First-principles data

crystal, symmetry, system, theory, result
cadmium monoxide, Fm3̄m, at a pressure of 6 GPa, DFT-PBE, density of states within about 0.2 eV of the Fermi level 0.033 states/eV per atom
NTiW, I4₁md, -, optB88-vdW, density of states within about 0.2 eV of the Fermi level 0.573 states/eV per atom
Nb₂TaW, Fm3̄m, -, DFT-PBE, density of states within about 0.2 eV of the Fermi level 1.002 states/eV per atom; mean Fermi velocity 6.422 10⁵ m/s
Ru₂Si₂Y, I4/mmm, -, LDA (VWN), density of states within about 0.2 eV of the Fermi level 0.518 states/eV per atom